{"formula": "interstitial H in amorphous In-Ga-Zn oxide (In:Ga:Zn = 2:1:3)", "case": "charge +1, as a hydroxyl whose O is bonded to Zn at 1.97 Å, Zn at 1.97 Å, Zn at 2.10 Å, with the next O 1.89 Å from H", "xc": "r2SCAN", "remark": "a learned potential made the glass; this method's wavenumbers just missed their lab check", "ω(O-H), harmonic stretch [cm^-1]": 3353, "O-H bond length [Å]": 0.986, "QTAIM charge of H [e]": 0.62}
{"formula": "hydrogen interstitial defect in amorphous In-Ga-Zn oxide of metal composition In:Ga:Zn = 1:1:2", "case": "total charge -1, hydroxyl with metal–O distances 1.92 Å (Ga), 2.08 Å (Zn), 2.55 Å (In), H lying 2.0 Å from the nearest other O", "xc": "r2SCAN", "remark": "a learned potential made the glass; this method's wavenumbers just missed their lab check", "ω(O-H), harmonic stretch [cm^-1]": 3483, "O-H bond length [Å]": 0.979, "QTAIM charge of H [e]": 0.60}
{"formula": "interstitial H in amorphous In-Ga oxide (In:Ga = 2:1)", "case": "charge +1, as a hydroxyl whose O is bonded to In at 2.18 Å, Ga at 2.24 Å, In at 2.25 Å, with the next O 2.02 Å from H", "xc": "r2SCAN", "remark": "a learned potential made the glass; this method's wavenumbers just missed their lab check", "ω(O-H), harmonic stretch [cm^-1]": 3476, "O-H bond length [Å]": 0.979, "QTAIM charge of H [e]": 0.60}
{"formula": "low-density a-InGaZnO4 (5.53 g/cm³) with interstitial H", "case": "charge state -1, OH group bound to Zn (1.93 Å) and Ga (1.96 Å) through O, H···O distance to the next O 1.83 Å", "xc": "r2SCAN", "remark": "a learned potential made the glass; this method's wavenumbers just missed their lab check", "ω(O-H), harmonic stretch [cm^-1]": 3388, "O-H bond length [Å]": 0.981, "QTAIM charge of H [e]": 0.61}
{"formula": "interstitial H in amorphous Ga-Zn oxide (Ga:Zn = 1:2)", "case": "charge -1, as a hydroxyl whose O is bonded to Zn at 1.94 Å, Zn at 2.05 Å, Zn at 2.25 Å, with the next O 2.35 Å from H", "xc": "r2SCAN", "remark": "a learned potential made the glass; this method's wavenumbers just missed their lab check", "ω(O-H), harmonic stretch [cm^-1]": 3676, "O-H bond length [Å]": 0.969, "QTAIM charge of H [e]": 0.56}
{"formula": "interstitial hydrogen in amorphous gallium zinc oxide (Ga:Zn = 2:1)", "case": "q = -1, O–H group with O–Ga = 1.89 Å, O–Zn = 2.03, 2.35 Å, H···O = 1.71 Å to the next O", "xc": "r2SCAN", "remark": "a learned potential made the glass; this method's wavenumbers just missed their lab check", "ω(O-H), harmonic stretch [cm^-1]": 2996, "O-H bond length [Å]": 1.002, "QTAIM charge of H [e]": 0.63}
{"formula": "hydrogen interstitial defect in amorphous In-Ga-Zn oxide of metal composition In:Ga:Zn = 4:1:1", "case": "charge state -1, OH group bound to Zn (1.98 Å) and In (2.17 Å) through O, H···O distance to the next O 2.1 Å", "xc": "r2SCAN", "remark": "a learned potential made the glass; this method's wavenumbers just missed their lab check", "ω(O-H), harmonic stretch [cm^-1]": 3700, "O-H bond length [Å]": 0.968, "QTAIM charge of H [e]": 0.57}
{"formula": "hydrogen interstitial defect in amorphous In-Ga-Zn oxide of metal composition In:Ga:Zn = 2:1:2", "case": "charge state -1, OH group bound to Ga (1.89 Å) and Zn (1.97 Å) through O, H···O distance to the next O 1.66 Å", "xc": "r2SCAN", "remark": "a learned potential made the glass; this method's wavenumbers just missed their lab check", "ω(O-H), harmonic stretch [cm^-1]": 2932, "O-H bond length [Å]": 1.004, "QTAIM charge of H [e]": 0.63}
{"formula": "interstitial H in amorphous In-Ga-Sn-Zn oxide (In:Ga:Sn:Zn = 2:1:1:2)", "case": "charge state -1, OH group bound to Ga (1.91 Å) and Zn (1.93 Å) through O, H···O distance to the next O 1.82 Å", "xc": "r2SCAN", "remark": "a learned potential made the glass; this method's wavenumbers just missed their lab check", "ω(O-H), harmonic stretch [cm^-1]": 3442, "O-H bond length [Å]": 0.978, "QTAIM charge of H [e]": 0.61}
{"formula": "hydrogen interstitial defect in amorphous In-Ga-Zn oxide of metal composition In:Ga:Zn = 3:1:2", "case": "charge +1 (hydroxyl), O–Zn bond lengths 1.94 and 2.11 Å, O–In 2.30 Å, H to next O 2.16 Å", "xc": "r2SCAN", "remark": "a learned potential made the glass; this method's wavenumbers just missed their lab check", "ω(O-H), harmonic stretch [cm^-1]": 3564, "O-H bond length [Å]": 0.975, "QTAIM charge of H [e]": 0.59}
{"formula": "hydrogen interstitial defect in amorphous In-Ga-Zn oxide of metal composition In:Ga:Zn = 1:3:2", "case": "charge state +1, hydroxyl group, O–Zn bonds 2.03 and 2.23 Å, O–In bond 2.11 Å, nearest H···O contact 2.35 Å", "xc": "r2SCAN", "remark": "a learned potential made the glass; this method's wavenumbers just missed their lab check", "ω(O-H), harmonic stretch [cm^-1]": 3715, "O-H bond length [Å]": 0.967, "QTAIM charge of H [e]": 0.56}
{"formula": "interstitial H in amorphous In-Ga oxide (In:Ga = 1:2)", "case": "charge -1, as a hydroxyl whose O is bonded to Ga at 1.88 Å, In at 2.21 Å, with the next O 2.26 Å from H", "xc": "r2SCAN", "remark": "a learned potential made the glass; this method's wavenumbers just missed their lab check", "ω(O-H), harmonic stretch [cm^-1]": 3562, "O-H bond length [Å]": 0.975, "QTAIM charge of H [e]": 0.60}